Within DD-PBE0 on HSE06 geometries, Va_O-Lu_Hf in baddeleyite-type hafnium(IV) oxide (charge 0, spin 1/2, on the O site with 3 Hf at a mean 2.08 Å, about C1 symmetry, nucleus: O with 3 Hf at 2.05 to 2.11 Å, 2.11 Å from the atom with the most spin) is found to have an isotropic ¹⁷O HFCC of -5.52 MHz, an anisotropic ¹⁷O hyperfine coupling constant b (A∥ = a + 2b) of -3.23 MHz and an atomic spin population (Voronoi partitioning) of 0.049 electrons.